| formula | symmetry | system | functional | result |
|---|---|---|---|---|
| Ba2HfO4 | Pbam, orthorhombic | - | r2SCAN+rVV10 | G 46 GPa; Young's modulus E 120 GPa |
| YMoN2 | P-1, triclinic | - | DFT-r2SCAN | atomic volume 12.0 A^3/atom |
| CsSnSe3 | P-1, triclinic | - | DFT-HSE06 | theoretical E_g^dir 2.13 eV; theoretical band gap including spin-orbit coupling 1.88 eV |
| K2PbTe2 | P2_1/c, monoclinic | - | r2SCAN+rVV10 | calculated density 4.52 g cm⁻³; energy relative to competing phases 36 meV/atom; E_coh 2.88 eV atom⁻¹ |
| SrMg4Ag2 | I4/mmm, tetragonal | - | DFT-r2SCAN | atomic volume 22.7 A^3/atom |
| Hf36MoSn18P17 | P-3m1, trigonal | - | DFT-r2SCAN | magnetization M 0.00 μ_B/atom |
| YPd3Zn2 | P6_3/mmc, hexagonal | - | DFT-r2SCAN | magnetization M 0.00 μ_B/atom |
| PtCdSi | P4/nmm, tetragonal | neutral Pt vacancy, Pt-rich | DFT-r2SCAN | formation energy E_f 2.85 eV |
| orthorhombic sodium tantalum oxide | Pnma, orthorhombic | - | lattice dynamics at Γ (perturbation theory in HSE06, with r2SCAN's k-mesh correction) | min ω_opt(Γ) 55 cm-1; maximum phonon frequency ω_max at the Gamma point (no NAC) 966 cm-1 |
| 2H-CuScO2 | P63/mmc | - | DFT-PBEsol | magnetization M 0.00 μ_B/atom |
| YZrRu2 | P4/mmm | (110) surface | r2SCAN+rVV10 | surface energy per unit area 2.24 J/m² |
| BiInS2 | P-1 | neutral In vacancy, In-rich | DFT-r2SCAN | formation energy E_f 1.37 eV |